Simulation summary

α-cristobalite SiO2(101) with a single-silanol density of 4.9 nm⁻², reaction O-SiH(NMe2)2* + MeOH → O-SiH(NMe2)(OMe)* + HNMe2 (co-reactant's ligand exchange; following O-H* + SiH(NMe2)3 → O-SiH(NMe2)2* + HNMe2; the grafted Si is bonded to one O of the surface), lateral cell size 1.63 nm²
functional: r²SCAN+rVV10
zero-point vibrational energy (ZPVE) correction to the barrier from the adsorbed state: 0.02 eV
vibrational zero-point contribution to the saddle-point energy relative to the reactants at infinite separation: 0.04 eV
vibrational zero-point contribution to the adsorption energy ΔE_ads in the pre-reaction complex: 0.02 eV
zero-point energy correction to the reaction energy (separated reactants to separated products): 0.04 eV